DFT results

FeNiGa6 (space group Pmn21)
functional: DFT (PBEsol)
mean distance from Fe to its 9 nearest neighbours: 2.419 Å

AlPrGe (space group I41md)
functional: DFT (PBEsol)
remark: doubtful
density of states within about 0.2 eV of the Fermi level: 2.763 states/eV per atom

Cu2SrSe2 (space group P-3m1), (11-20) facet, 10.3 Å film
functional: DFT (PBEsol)
electron affinity: 2.90 eV

ordered W0.5Mo0.5 (space group Amm2), (010) facet, 6.7 Å film
functional: r2SCAN meta-GGA
remark: doubtful
density of states within about 0.2 eV of the Fermi level: 0.941 states/eV per atom

ZnSnF6 (zinc hexafluorostannate) (space group R-3), In_Sn center, 1 in 4
functional: optB88-vdW
net spin moment of the cell: 0.993 μB
largest spin moment on one atom: 0.109 μB

Mg2SrO3 (space group Immm), (100) facet, 10.0 Å film
functional: r2SCAN+D3(BJ)-ATM
surface energy: 1.65 J/m²

NbSr2N3 (space group C2/c)
functional: PET-MAD-S 1.6 (machine-learned potential)
formation energy: -1.33 eV per atom

Ba3SiO5 (space group I4/mcm), Be substituting for Si, 1 in 4
functional: HSE06 hybrid DFT
calculated widest gap near the Fermi level: 3.036 eV
calculated gap between filled and empty levels: 1.724 eV
net spin moment of the cell: 2 μB
largest spin moment on one atom: 0.419 μB

Nb4AlC2As (space group P-6m2), neutral Nb vacancy (site 1 of 2), 32-atom cell, from the pure elements
functional: SG4
formation energy: 3.71 eV

Cs3As (cesium arsenide) (space group P63cm), V_Cs[0] center (next to 4 As and 8 Cs), 24-atom cell, Cs-rich
functional: DFT-LDA
remark: doubtful: it includes the strain energy of another functional's geometry
formation energy: 1.01 eV

NbTi2Si2 (space group P4/mbm)
functional: DFT (PBEsol)
density of states within about 0.4 eV of the Fermi level: 0.503 states/eV per atom

PdHfGe (space group P31m), Bi_Ge center (next to 6 Hf and 3 Pd), 1 in 9
functional: HSE06 hybrid DFT
substitution energy: 1.94 eV

SnRh5YP2 (space group P4/mmm), Ga_Sn center, 1 in 4
functional: r2SCAN meta-GGA
substitution energy: 0.33 eV

AuPt (space group P63/mmc), (10-10) facet, 14.5 Å film
functional: r2SCAN meta-GGA
mean distance to the nearest neighbour: 2.766 Å
distance between the film's outermost nuclei: 12.57 Å
shortest distance between two atoms: 2.739 Å

L10 IrV, Nb_Ir center, 1 in 16
functional: DFT-LDA
remark: doubtful: it includes the strain energy of another functional's geometry
substitution energy: 1.11 eV

B2 AlGd, (110) facet, 7.6 Å film
functional: r2SCAN+SOC
work function: 3.58 eV

SrCa7 (space group Fm-3m), Zr substituting for Sr, 1 in 4
functional: DFT (PBEsol)
substitution energy: 1.66 eV

InZn3Ca2 (space group Cm), (010) facet, 6.8 Å film
functional: DFT (PBEsol)
surface energy: 0.97 J/m²

AuCsTe2Se (space group C2/c), V_Te[0] center, 40-atom cell, from the pure elements
functional: DFT (PBEsol)
formation energy: 0.30 eV

Zn4Ag3MgBa2 (space group P-4m2)
functional: r2SCAN+SOC
density of states within about 0.4 eV of the Fermi level: 0.552 states/eV per atom

PtSnHfS6 (space group P312)
functional: optB88-vdW
remark: doubtful
hole mass (harmonic mean over directions): 1.280 m_e

hexagonal barium titanate (space group P63/mmc), Ag_Ti center (site 1 of 2), 1 in 6
functional: r2SCAN+D3(BJ)-ATM
remark: doubtful: the cell's symmetry or starting geometry may have kept it from a lower structure
substitution energy: 11.63 eV

ordered Ga0.5In0.5As (space group Pmc21), (110) facet, 7.2 Å film
functional: DFT (PBEsol)
surface energy: 0.50 J/m²

ordered Hf1.5Zr0.5N (space group C2/m), O_N center (next to 4 Hf and 2 Zr), 1 in 12
functional: SOGGA
density of states within about 0.4 eV of the Fermi level: 0.679 states/eV per atom